crystal of WS2 with tantalum doping of 10^20.6 per cm³, thermally annealed at 425 °C following 1000 °C growth at anion share 0.8 under hydrogen at 10^−3.5 bar; VASP (PBEsol) (remark: hydrogen from H2 or its compound with the anion, whichever gives it the lower chemical potential); base-10 logarithm of the hole concentration per cm³: 20.60; log10 dopant solubility [cm^-3]: 20.92; μ − μ_sat: -0.249 eV
aluminum-doped 4H-SiC with a doping concentration of 10^20.5 cm⁻³, grown at 1725 °C, an anion share of 1 and a hydrogen pressure of 10^−1 bar; VASP (PBEsol with hybrid band edges) (remark: hydrogen from H2 or its compound with the anion, whichever gives it the lower chemical potential); base-10 logarithm of the hole concentration per cm³: 17.77; acceptor ionization energy: 0.354 eV; μ − μ_sat: 0.512 eV
crystal of MoS2 with niobium doping of 10^20.55 per cm³, thermally annealed at 425 °C following 925 °C growth at anion share 0.7 under hydrogen at 10^−3.5 bar; VASP (PBEsol with hybrid band edges) (remark: hydrogen from H2 or its compound with the anion, whichever gives it the lower chemical potential); base-10 logarithm of the hole concentration per cm³: 20.55; acceptor ionization energy: 0.177 eV; μ − μ_sat: 0.185 eV
CuI with Li impurities at 10^18.5 cm⁻³, grown at 200 °C under conditions corresponding to 0.8 on a scale from anion-poor (0) to anion-rich (1); VASP (PBEsol with hybrid band edges); base-10 logarithm of the hole concentration per cm³: 18.71; log10(compensating charge concentration [cm^-3]): 16.36; log10 dopant solubility [cm^-3]: 21.17; μ − μ_sat: -0.250 eV
BAs, doped with 10^19.34 cm⁻³ Be, grown at 875 °C with anion share 1; our DFT code (r2SCAN); base-10 logarithm of the hole concentration per cm³: 19.34; acceptor ionization energy: 0.0464 eV; log10 dopant solubility [cm^-3]: 19.47; μ − μ_sat: -0.0603 eV
SnS with Na impurities at 10^19.7 cm⁻³, grown at 700 °C under conditions corresponding to 0.9 on a scale from anion-poor (0) to anion-rich (1); VASP (PBEsol with hybrid band edges); base-10 logarithm of the hole concentration per cm³: 19.90; log10(compensating charge concentration [cm^-3]): 15.18
GaAs, doped with 10^19.35 cm⁻³ Be, grown at 480 °C with anion share 0.7; our DFT code (r2SCAN); base-10 logarithm of the hole concentration per cm³: 19.35; acceptor ionization energy: 0.0202 eV; μ − μ_sat: -0.265 eV
SnSe with Na impurities at 10^19.1 cm⁻³, grown at 700 °C under conditions corresponding to 1 on a scale from anion-poor (0) to anion-rich (1); our DFT code (r2SCAN); base-10 logarithm of the hole concentration per cm³: 20.40; acceptor ionization energy: 0.00104 eV; μ − μ_sat: -0.409 eV
MoTe2 with Nb impurities at 10^19.3 cm⁻³, grown at 800 °C under conditions corresponding to 0.3 on a scale from anion-poor (0) to anion-rich (1); our DFT code (r2SCAN); base-10 logarithm of the hole concentration per cm³: 19.06; μ − μ_sat: -0.706 eV
GaSe with Zn impurities at 10^18 cm⁻³, grown at 900 °C under conditions corresponding to 0.8 on a scale from anion-poor (0) to anion-rich (1); HSE06 defect energies in mass action; base-10 logarithm of the hole concentration per cm³: 16.21; log10 dopant solubility [cm^-3]: 18.11; μ − μ_sat: -0.0448 eV
crystal of ZnSe with lithium doping of 10^16 per cm³, thermally annealed at 500 °C following 780 °C growth at anion share 1 under hydrogen at 10^−1 bar; HSE (33% exact exchange) defect energies in mass action; base-10 logarithm of the hole concentration per cm³: 16.10
BP with Be impurities at 10^18.55 cm⁻³, grown at 1100 °C under conditions corresponding to 1 on a scale from anion-poor (0) to anion-rich (1); VASP (PBEsol); base-10 logarithm of the hole concentration per cm³: 18.33; log10(compensating charge concentration [cm^-3]): 15.34; log10 dopant solubility [cm^-3]: 18.76; μ − μ_sat: -0.0697 eV
GaP with 37% GaAs, doped with 10^19.15 cm⁻³ Be, grown at 950 °C with anion share 0.4; HSE (33% exact exchange) defect energies in mass action; base-10 logarithm of the hole concentration per cm³: 19.15
GaP–GaAs alloy (40% GaAs) doped with Mg to 10^18.8 cm⁻³, grown at 1000 °C, anion share 0.77 and a hydrogen partial pressure of 10^−4 bar, with a post-growth anneal at 600 °C; VASP (PBEsol); base-10 logarithm of the hole concentration per cm³: 18.80; log10 dopant solubility [cm^-3]: 19.65; μ − μ_sat: -0.319 eV
GaAs–GaP alloy (21% GaP) with germanium and tellurium doping levels of 10^20.2 and 10^18.8 cm⁻³, respectively, grown at 1000 °C (anion share 0, hydrogen pressure 10^−1 bar) and post-annealed at 475 °C; HSE (33% exact exchange) defect energies in mass action; base-10 logarithm of the hole concentration per cm³: 19.11; log10 dopant solubility [cm^-3]: 20.08; μ − μ_sat: 0.0425 eV
CuAlS2 (dopant: Be, doping density: 10^18.6/cm³, growth: 450 °C at anion share 1 and Cu share 0.5); VASP (PBEsol); base-10 logarithm of the hole concentration per cm³: 19.49; log10(compensating charge concentration [cm^-3]): 14.36; μ − μ_sat: -0.273 eV
Si, doped with 10^19.35 cm⁻³ Ga, grown at 900 °C; VASP (PBEsol with hybrid band edges); base-10 logarithm of the hole concentration per cm³: 19.35; log10 dopant solubility [cm^-3]: 19.47; μ − μ_sat: -0.0560 eV
WSe2, doped with 10^20.65 cm⁻³ Ta, grown at 1100 °C with anion share 0.3 and 10^−3.5 bar of hydrogen, annealed at 425 °C; VASP (PBEsol with hybrid band edges); base-10 logarithm of the hole concentration per cm³: 20.65; acceptor ionization energy: 0.158 eV; log10 dopant solubility [cm^-3]: 20.84; μ − μ_sat: -0.125 eV
GaAs with Zn impurities at 10^17.2 cm⁻³, grown at 550 °C under conditions corresponding to 0.3 on a scale from anion-poor (0) to anion-rich (1); HSE (33% exact exchange) defect energies in mass action; base-10 logarithm of the hole concentration per cm³: 17.17; μ − μ_sat: -0.642 eV
crystal of GaSb with beryllium doping of 10^20.37 per cm³, thermally annealed at 400 °C following 700 °C growth at anion share 1 under hydrogen at 10^−1 bar; VASP (PBEsol); base-10 logarithm of the hole concentration per cm³: 20.37; acceptor ionization energy: 0.0100 eV; μ − μ_sat: -0.138 eV
WS2 doped with phosphorus (10^19.3 cm⁻³) and oxygen (10^16.6 cm⁻³) and annealed at 600 °C following growth at 1100 °C in 10^−4 bar of hydrogen with anion share 0.55; our DFT code (r2SCAN) (remark: hydrogen from H2 or its compound with the anion, whichever gives it the lower chemical potential); base-10 logarithm of the hole concentration per cm³: 18.69; acceptor ionization energy: 0.113 eV; μ − μ_sat: 0.0162 eV
GaAs with Be impurities at 10^18.85 cm⁻³, grown at 1000 °C under conditions corresponding to 0.15 on a scale from anion-poor (0) to anion-rich (1); VASP (PBEsol with hybrid band edges); base-10 logarithm of the hole concentration per cm³: 18.85; log10(compensating charge concentration [cm^-3]): 14.98; log10 dopant solubility [cm^-3]: 19.89; μ − μ_sat: -0.530 eV
SnSe:Ag,Pb ([Ag] = 10^16.5 cm⁻³, [Pb] = 10^19.4 cm⁻³) grown at 350 °C with anion share 1; VASP (PBEsol with hybrid band edges); base-10 logarithm of the hole concentration per cm³: 18.31; acceptor ionization energy: 0.00916 eV; log10(compensating charge concentration [cm^-3]): 12.61; log10 dopant solubility [cm^-3]: 18.59; μ − μ_sat: -0.232 eV
CdTe with 24% MgTe, doped with 10^17 cm⁻³ Li, grown at 1000 °C with anion share 0.65; VASP (PBEsol); base-10 logarithm of the hole concentration per cm³: 17.57; acceptor ionization energy: 0.0876 eV; log10 dopant solubility [cm^-3]: 21.43; μ − μ_sat: -1.07 eV